First-principles data

Task: estimate the DFT (r2SCAN) result for wurtzite AlN with hafnium substituted on 6.25% of cation sites and a compensating cation-vacancy concentration of 2.08% of cation sites ((0001)-oriented film at +2% biaxial strain, single Al₄₄Hf₃N₄₈ special quasirandom structure, lowest unconstrained polarization-switching path found for 48 formula units) (remark: not checked against measurements).
Answer: transition-state energy for polarization switching, relative to the initial polar state 67.4 meV per formula unit

Task: estimate the DFT (PBEsol) result for (Sr, Hf)-codoped w-AlN with Sr on 12.5% and Hf on 12.5% of cation sites (zero stress, single Al₃₆Sr₆Hf₆N₄₈ SQS, lowest-energy unconstrained switching path found, 48 f.u. reversed) (remark: not checked against measurements).
Answer: transition-state energy for polarization switching, relative to the initial polar state 48.8 meV per formula unit

Q: What does DFT (r2SCAN) give for ZrO₂:Ce (Pca2₁, Ce on 6.25% of cation sites) (Zr₃₀Ce₂O₆₄ SQS (one configuration), (001) film strained biaxially by +2%, collective polarization reversal, anions crossing the cation planes, Pbcm-mediated) (remark: not checked against measurements)?
A: The transition-state energy for polarization switching, relative to the initial polar state is 157.5 meV per formula unit, the total energy change on polarization reversal with the dopant configuration frozen is -0.1 meV per formula unit and the half the switched polarization along c is 74.0 μC/cm².

Task: estimate the HSE06 on r2SCAN+rVV10 geometries result for polar orthorhombic (Pca21) Hf0.5Zr0.5O2 with Sr on 6.25% of the cation sites and compensating vacancies on 3.12% of the O sites ((111) film at -2% biaxial strain, one quasi-random Hf15Zr15Sr2O62 cell, uniform polarization reversal with oxygen crossing the cation planes, through Pbcm) (remark: not checked against measurements).
Answer: transition-state energy for polarization switching, relative to the initial polar state 141.9 meV per formula unit

Task: estimate the DFT (r2SCAN) result for oxygen-deficient ferroelectric o-phase ZrO₂ (Pca2_1), uncompensated, O-site vacancy fraction 1.56% (Zr₃₂O₆₃ supercell of a (111) film at +2% biaxial strain, uniform switching path through Pbcm with oxygen crossing the cation planes) (remark: not checked against measurements).
Answer: transition-state energy for polarization switching, relative to the initial polar state 156.6 meV per formula unit, total energy change on polarization reversal with the dopant configuration frozen -0.4 meV per formula unit and half the switched polarization along c 71.8 μC/cm²

Q: What does HSE06 on r2SCAN+rVV10 geometries give for ZrO₂ (polar orthorhombic, No. 29) doped with Sr and Ta on 6.25% and 12.5% of the cation sites respectively (zero external stress, single Zr₂₆Ta₄Sr₂O₆₄ SQS cell, concerted ferroelectric switching by O migration across the cation layers via Pbcm) (remark: not checked against measurements)?
A: The transition-state energy for polarization switching, relative to the initial polar state is 164.9 meV per formula unit.

Q: What does r2SCAN+rVV10 give for ZrO₂ (polar orthorhombic, No. 29) doped with Y and V on 3.12% and 3.12% of the cation sites respectively (fully relaxed, one Zr₃₀YVO₆₄ SQS, uniform switching through the tetragonal P4_2/nmc structure) (remark: not checked against measurements)?
A: The transition-state energy for polarization switching, relative to the initial polar state is 22.6 meV per formula unit, the total energy change on polarization reversal with the dopant configuration frozen is -4.6 meV per formula unit and the half the switched polarization along c is 48.2 μC/cm².

Q: What does DFT (PBEsol) give for polar orthorhombic (Pca21) Hf0.5Zr0.5O2 with Be on 3.12% of the cation sites and compensating vacancies on 1.56% of the O sites ((111) film at +2% biaxial strain, one quasi-random Zr16Hf15BeO63 cell, uniform polarization reversal with oxygen crossing the cation planes, through Pbcm) (remark: not checked against measurements)?
A: The transition-state energy for polarization switching, relative to the initial polar state is 157.8 meV per formula unit, the total energy change on polarization reversal with the dopant configuration frozen is 2.3 meV per formula unit and the half the switched polarization along c is 74.9 μC/cm².

Q: What does DFT (r2SCAN) give for HfO₂ (polar orthorhombic, No. 29) doped with Mg and Ta on 3.12% and 6.25% of the cation sites respectively (zero stress, single Hf₂₉Ta₂MgO₆₄ SQS, lowest-energy unconstrained switching path found, 32 f.u. reversed) (remark: not checked against measurements)?
A: The transition-state energy for polarization switching, relative to the initial polar state is 60.4 meV per formula unit.

Q: What does DFT (r2SCAN) give for HfO₂ (polar orthorhombic, No. 29) doped with Y and V on 9.38% and 9.38% of the cation sites respectively (zero external stress, single Hf₂₆Y₃V₃O₆₄ SQS cell, concerted ferroelectric switching by O migration across the cation layers via Pbcm) (remark: not checked against measurements)?
A: The transition-state energy for polarization switching, relative to the initial polar state is 140.9 meV per formula unit, the total energy change on polarization reversal with the dopant configuration frozen is 10.2 meV per formula unit and the half the switched polarization along c is 83.6 μC/cm².

Q: What does HSE06 on r2SCAN+rVV10 geometries give for polar orthorhombic (Pca21) Hf0.5Zr0.5O2 with Gd on 12.5% of the cation sites and compensating vacancies on 3.12% of the O sites ((001) film at 0% biaxial strain, one quasi-random Hf14Zr14Gd4O62 cell, lowest unconstrained path found for polarization reversal in 32 formula units) (remark: not checked against measurements)?
A: The transition-state energy for polarization switching, relative to the initial polar state is 68.2 meV per formula unit.

Task: estimate the DFT-LDA result for (Ca, Hf)-codoped w-Al₀.₇₅Sc₀.₂₅N with Ca on 8.33% and Hf on 8.33% of cation sites (zero stress, single Al₂₈Sc₁₂Hf₄Ca₄N₄₈ SQS, homogeneous polarization switching via the nonpolar h-BN-like phase) (remark: not checked against measurements).
Answer: transition-state energy for polarization switching, relative to the initial polar state 41.6 meV per formula unit, total energy change on polarization reversal with the dopant configuration frozen 9.2 meV per formula unit and half the switched polarization along c 98.2 μC/cm²

Task: estimate the DFT-LDA result for (Ca, Si)-codoped w-GaN with Ca on 8.33% and Si on 8.33% of cation sites (uniform switching path through layered-hexagonal, (0001) film, ε_biax = -2%, one quasirandom Ga₄₀Ca₄Si₄N₄₈ cell) (remark: not checked against measurements).
Answer: transition-state energy for polarization switching, relative to the initial polar state 626.0 meV per formula unit, total energy change on polarization reversal with the dopant configuration frozen -0.4 meV per formula unit and half the switched polarization along c 143.2 μC/cm²

Q: What does DFT-LDA give for (Ca, Zr)-codoped w-GaN with Ca on 16.7% and Zr on 16.7% of cation sites (uniform switching path through layered-hexagonal, (0001) film, ε_biax = 0%, one quasirandom Ga₃₂Ca₈Zr₈N₄₈ cell) (remark: not checked against measurements)?
A: The transition-state energy for polarization switching, relative to the initial polar state is 309.0 meV per formula unit, the total energy change on polarization reversal with the dopant configuration frozen is -4.2 meV per formula unit and the half the switched polarization along c is 114.8 μC/cm².

Task: estimate the r2SCAN+rVV10 result for ZrO₂ (polar orthorhombic, No. 29) doped with La and Nb on 6.25% and 6.25% of the cation sites respectively (film orientation (001), biaxial strain +2%, one Zr₂₈La₂Nb₂O₆₄ SQS, switching path: uniform, polar ↔ spacer layer swap) (remark: not checked against measurements; the path passes a structure below both polar states).
Answer: transition-state energy for polarization switching, relative to the initial polar state 11.1 meV per formula unit

Task: estimate the DFT-LDA result for polar orthorhombic HfO₂ doped with 3.12% Ca (cation-site basis) with both compensating (1.56%) and uncompensated (3.12%) vacancies on the O sites (unstressed, a single quasi-random Hf₃₁CaO₆₁ supercell, uniform P reversal in which polar and spacer layers trade places) (remark: not checked against measurements).
Answer: transition-state energy for polarization switching, relative to the initial polar state 64.7 meV per formula unit, total energy change on polarization reversal with the dopant configuration frozen 29.6 meV per formula unit and half the switched polarization along c 54.0 μC/cm²

Task: estimate the DFT (PBEsol) result for ZrO₂ (polar orthorhombic, No. 29) doped with Sc and V on 6.25% and 6.25% of the cation sites respectively (unstressed, a single quasi-random Zr₂₈Sc₂V₂O₆₄ supercell, uniform P reversal in which polar and spacer layers trade places) (remark: not checked against measurements).
Answer: transition-state energy for polarization switching, relative to the initial polar state 16.7 meV per formula unit, total energy change on polarization reversal with the dopant configuration frozen -3.5 meV per formula unit and half the switched polarization along c 44.4 μC/cm²

Task: estimate the DFT (PBEsol) result for wurtzite ZnS containing 4.17 at.% magnesium relative to total cations (zero stress, single Zn₄₆Mg₂S₄₈ SQS, homogeneous polarization switching via the nonpolar h-BN-like phase) (remark: not checked against measurements).
Answer: transition-state energy for polarization switching, relative to the initial polar state 327.1 meV per formula unit and total energy change on polarization reversal with the dopant configuration frozen 0.0 meV per formula unit

Task: estimate the HSE06 on r2SCAN+rVV10 geometries result for HfO₂ (polar orthorhombic, No. 29) doped with La and V on 3.12% and 3.12% of the cation sites respectively (zero external stress, single Hf₃₀LaVO₆₄ SQS cell, concerted ferroelectric switching by O migration across the cation layers via Pbcm) (remark: not checked against measurements).
Answer: transition-state energy for polarization switching, relative to the initial polar state 182.8 meV per formula unit

Q: What does DFT-LDA give for polar orthorhombic (Pca21) HfO2 with Er on 6.25% of the cation sites and compensating vacancies on 1.56% of the O sites ((001) film at +2% biaxial strain, one quasi-random Hf30Er2O63 cell, uniform polarization reversal with the polar and spacer layers swapping roles) (remark: not checked against measurements; probably an upper bound)?
A: The transition-state energy for polarization switching, relative to the initial polar state is 28.8 meV per formula unit.

Q: What does DFT-LDA give for Er-substituted polar orthorhombic Hf₀.₅Zr₀.₅O₂ with Er on 6.25% of cation sites and 1.56% of the O sites vacant to compensate it (Hf₁₅Zr₁₅Er₂O₆₃ SQS (one configuration), (111) film strained biaxially by 0%, collective polarization reversal, anions crossing the cation planes, Pbcm-mediated) (remark: not checked against measurements)?
A: The transition-state energy for polarization switching, relative to the initial polar state is 150.3 meV per formula unit, the total energy change on polarization reversal with the dopant configuration frozen is 2.9 meV per formula unit and the half the switched polarization along c is 66.3 μC/cm².

Q: What does HSE06 on r2SCAN+rVV10 geometries give for Y-substituted polar orthorhombic Hf₀.₇₅Zr₀.₂₅O₂ with Y on 12.5% of cation sites and 3.12% of the O sites vacant to compensate it (unstressed, a single quasi-random Hf₂₁Zr₇Y₄O₆₂ supercell, uniform P reversal in which polar and spacer layers trade places) (remark: not checked against measurements)?
A: The transition-state energy for polarization switching, relative to the initial polar state is 42.8 meV per formula unit.

Q: What does DFT (PBEsol) give for wurtzite Al0.75Sc0.25N with Mg on 2.08% of the cation sites and Hf on 2.08% of the cation sites (stress-free, one quasi-random Al34Sc12HfMgN48 cell, uniform polarization reversal through the layered hexagonal structure) (remark: not checked against measurements)?
A: The transition-state energy for polarization switching, relative to the initial polar state is 75.6 meV per formula unit, the total energy change on polarization reversal with the dopant configuration frozen is 6.2 meV per formula unit and the half the switched polarization along c is 113.5 μC/cm².

Task: estimate the r2SCAN+rVV10 result for Lu-substituted polar orthorhombic HfO₂ with Lu on 6.25% of cation sites and 1.56% of the O sites vacant to compensate it (Hf₃₀Lu₂O₆₃ SQS (one configuration), (001) film strained biaxially by 0%, collective polarization reversal, anions crossing the cation planes, Pbcm-mediated) (remark: not checked against measurements).
Answer: transition-state energy for polarization switching, relative to the initial polar state 170.8 meV per formula unit, total energy change on polarization reversal with the dopant configuration frozen 2.5 meV per formula unit and half the switched polarization along c 67.2 μC/cm²

Task: estimate the HSE06 on r2SCAN+rVV10 geometries result for polar orthorhombic (Pca21) Hf0.5Zr0.5O2 with Ba on 6.25% of the cation sites and W on 6.25% of the cation sites (stress-free, one quasi-random Hf14Zr14Ba2W2O64 cell, uniform polarization reversal through the tetragonal structure) (remark: not checked against measurements; the tetragonal structure is distorted).
Answer: transition-state energy for polarization switching, relative to the initial polar state 9.5 meV per formula unit

Q: What does r2SCAN+rVV10 give for Ho-substituted polar orthorhombic Hf₀.₅Zr₀.₅O₂ with Ho on 12.5% of cation sites and 3.12% of the O sites vacant to compensate it (zero stress, single Hf₁₄Zr₁₄Ho₄O₆₂ SQS, lowest-energy unconstrained switching path found, 32 f.u. reversed) (remark: not checked against measurements)?
A: The transition-state energy for polarization switching, relative to the initial polar state is 66.6 meV per formula unit.

Q: What does HSE06 on r2SCAN+rVV10 geometries give for wurtzite GaN with Dy on 4.17% of the cation sites (stress-free, one quasi-random Ga46Dy2N48 cell, lowest unconstrained path found for polarization reversal in 48 formula units) (remark: not checked against measurements)?
A: The transition-state energy for polarization switching, relative to the initial polar state is 101.8 meV per formula unit.

Q: What does DFT (r2SCAN) give for Tb-substituted polar orthorhombic HfO₂ with Tb on 6.25% of cation sites and 1.56% of the O sites vacant to compensate it (zero external stress, single Hf₃₀Tb₂O₆₃ SQS cell, concerted ferroelectric switching by O migration across the cation layers via Pbcm) (remark: not checked against measurements)?
A: The transition-state energy for polarization switching, relative to the initial polar state is 172.8 meV per formula unit, the total energy change on polarization reversal with the dopant configuration frozen is 3.7 meV per formula unit and the half the switched polarization along c is 68.3 μC/cm².

Task: estimate the HSE06 on r2SCAN+rVV10 geometries result for Hf₀.₅Zr₀.₅O₂ (polar orthorhombic, No. 29) doped with La and P on 6.25% and 6.25% of the cation sites respectively (unstressed, a single quasi-random Hf₁₄Zr₁₄La₂P₂O₆₄ supercell, uniform P reversal in which polar and spacer layers trade places) (remark: not checked against measurements; the polar phase is strongly distorted; a more distorted form of the stress-free polar phase is lower).
Answer: transition-state energy for polarization switching, relative to the initial polar state 34.3 meV per formula unit

Task: estimate the r2SCAN+rVV10 result for (Ca, Zr)-codoped w-AlN with Ca on 16.7% and Zr on 16.7% of cation sites (uniform switching path through layered-hexagonal, (0001) film, ε_biax = +2%, one quasirandom Al₃₂Ca₈Zr₈N₄₈ cell) (remark: not checked against measurements).
Answer: transition-state energy for polarization switching, relative to the initial polar state 198.6 meV per formula unit, total energy change on polarization reversal with the dopant configuration frozen -17.6 meV per formula unit and half the switched polarization along c 99.6 μC/cm²

Task: estimate the DFT (r2SCAN) result for ZrO₂ (Pca2₁) ((011) film biaxially strained by +3%, P reversal in 32 f.u., lowest path found, path unconstrained) (remark: not checked against measurements; the path passes a structure below both polar states).
Answer: transition-state energy for polarization switching, relative to the initial polar state 23.0 meV per formula unit

Task: estimate the HSE06 on r2SCAN+rVV10 geometries result for HfO₂ (polar orthorhombic, No. 29) doped with Al and Nb on 6.25% and 6.25% of the cation sites respectively (Hf₂₈Al₂Nb₂O₆₄ SQS (one configuration), (001) film strained biaxially by -2%, collective polarization reversal, anions crossing the cation planes, Pbcm-mediated) (remark: not checked against measurements).
Answer: transition-state energy for polarization switching, relative to the initial polar state 158.8 meV per formula unit